DFT results

Within rev-vdW-DF2, a neutral W_Se center (site 1 of 3) in W₂SSe₃ in No. 156 (24-atom simulation cell) is found to have a mean outward NN displacement Δr around the defect of -0.095 angstrom and a displacement d_max of the most displaced host atom of 0.096 angstrom.
A neutral V_O center in stishovite (SiO₂) in No. 136 (24-atom simulation cell) was studied in PBE, where its mean outward NN displacement Δr around the defect equals -0.042 angstrom and its displacement d_max of the most displaced host atom equals 0.084 angstrom.
A neutral C_Ge center (3-fold site) in SnSi₄C₃Ge₂ in No. 8 (30-atom simulation cell) was studied in LDA, where its mean outward NN displacement Δr around the defect equals -0.341 angstrom and its displacement d_max of the most displaced host atom equals 0.342 angstrom.
Within PBE, a neutral In_As center in zinc-blende InAs in No. 216 (32-atom simulation cell) is found to have a mean outward NN displacement Δr around the defect of 0.108 angstrom and a displacement d_max of the most displaced host atom of 0.108 angstrom.
A neutral V_Sn center (next to 3 S and 3 Se) in SnSSe in No. 156 (36-atom simulation cell) was studied in PBE+D3(BJ), where its mean outward NN displacement Δr around the defect equals -0.061 angstrom and its displacement d_max of the most displaced host atom equals 0.375 angstrom.
A neutral As vacancy in K4BePAs in R3m (28-atom cell) was studied in PBE, where its mean outward NN displacement Δr around the defect equals -0.204 angstrom and its displacement d_max of the most displaced host atom equals 0.207 angstrom.
Within PBE+D3(BJ), a neutral V_S center (site 7 of 7) in W₃MoS₇Se in No. 156 (48-atom simulation cell) is found to have a mean outward NN displacement Δr around the defect of -0.032 angstrom and a displacement d_max of the most displaced host atom of 0.039 angstrom.
Within r²SCAN, a neutral V_Al center (next to 1 As, 2 P and 1 Sb) in Al₅PAs₃Sb in No. 1 (30-atom simulation cell) is found to have a mean outward NN displacement Δr around the defect of -0.222 angstrom and a displacement d_max of the most displaced host atom of 0.694 angstrom.
A neutral As_P center in CaFe₂PAs in No. 107 (25-atom simulation cell) was studied in PBEsol, where its mean outward NN displacement Δr around the defect equals 0.053 angstrom and its displacement d_max of the most displaced host atom equals 0.054 angstrom.
Within PBEsol, a neutral As vacancy (next to 2 Al and 2 Ga) in Ga3AlAs4 in Amm2 (32-atom cell) is found to have a mean outward NN displacement Δr around the defect of -0.282 angstrom and a displacement d_max of the most displaced host atom of 0.370 angstrom.
Within PBE, a neutral V_C center in Si₂CGe in No. 8 ((10-10) biaxial strain ε = +2% (indexed on the ordered crystal's axes), 32 atoms per cell) is found to have a mean outward NN displacement Δr around the defect of -0.248 angstrom and a displacement d_max of the most displaced host atom of 1.605 angstrom.
Within PBEsol, a neutral P_B center in cubic BP (32-atom simulation cell) is found to have a mean outward NN displacement Δr around the defect of 0.224 angstrom and a displacement d_max of the most displaced host atom of 0.224 angstrom.